DFT results

cubic MgYCu2 [Fm-3m]; SevenNet-l3i5 (machine-learned potential); cell volume per atom 18.2 Å3/atom